Calculated properties

When gaseous IrF⁻ (quartet, anion of: iridium monofluoride) is calculated with ωB97X-D3(BJ), the zero-point vibrational energy is 0.027 eV and the harmonic vibrational wavenumber is 439 cm-1.
We ran ωB97X-D3(BJ) on gaseous RuI(CO)3⁻ (singlet, anion of: tricarbonyliodoruthenium) and found that its zero-point vibrational energy is 0.695 eV, its minimum harmonic frequency ω_min is 45 cm-1 and its largest harmonic wavenumber is 2104 cm-1.
When gaseous CoI3 (name: cobalt triiodide) is calculated with ωB97X-D3(BJ), the zero-point vibrational energy is 0.059 eV.
We ran ωB97X-D3(BJ) on gaseous ZrF3(OH)⁻ (doublet, anion of: trifluoro(hydroxo)zirconium) and found that its zero-point vibrational energy is 0.459 eV, its minimum harmonic frequency ω_min is 79 cm-1 and its largest harmonic wavenumber is 4015 cm-1.
When gaseous Mo(EtCp)(CO)⁺ (triplet, cation of: carbonyl(ethylcyclopentadienyl)molybdenum) is calculated with ωB97X-D3(BJ), the zero-point vibrational energy is 4.102 eV.
When gaseous Si(OMe)3(O2CH)⁻ (doublet, anion of: (formato)trimethoxysilane) is calculated with ωB97X-D3(BJ) (remark: the ion is at best metastable), the zero-point vibrational energy is 4.137 eV.
When gaseous ScHEt2⁺ (doublet, cation of: diethylhydridoscandium) is calculated with ωB97X-D3(BJ), the zero-point vibrational energy is 3.554 eV.
When gaseous VOBr2⁺ (singlet, cation of: dibromooxovanadium) is calculated with ωB97X-D3(BJ), the zero-point vibrational energy is 0.162 eV.